Calculations on O_i at the Σ5(210)[001] STGB in L1_2 Al<sub>3</sub>Sc (0.89 solute atoms per nm²) with RPBE (remark: not checked against measurements) yield a segregation energy from the same sort of site in bulk Al3Sc (negative if bound) (most stable site) of -0.65 eV.